Calculated properties

r2SCAN+rVV10 run on amorphous HfO2 surface with an OH density of 6.7 nm⁻², tetraisopropoxohafnium adsorbed on a full inhibitor layer of bis(dimethylamino)dimethylsilane (bound by SiMe2(NMe2)2 + H* → SiC4H12N* + C2H7N; 1.7 per nm²), less one molecule per cell,, simulation cell cross-section 1.19 nm² (remark: crowded by its periodic images; one patch of a glass that a learned potential made) finished: d_min(O_molecule–H_surface) = 1.72 Å, d_min(Hf_molecule–O_surface) = 2.29 Å, precursor Hf height above the top non-hydrogen atom of the undisturbed layer = -2.1 Å, net Bader charge of the adsorbed molecule = 0.01 e